Computed values

With r²SCAN, we obtain for Zr<sub>6</sub>SnBi<sub>2</sub> [P-62m, No. 189] an average QTAIM atomic volume of Zr of 19.4 Å3, an average QTAIM atomic volume of Sn of 29.4 Å3 and an average QTAIM atomic volume of Bi of 33.7 Å3.